DFT results

Within r2SCAN, In at the Σ11 (332)[1-10] symmetric tilt grain boundary of fcc Cu (solute swapped for a Cu atom 1.1 Å from the plane of the boundary, one per 1.20 nm² of boundary area) (remark: this method missed its lab check) is found to have a segregation energy from a substitutional site in bulk Cu (negative if bound) of -0.41 eV.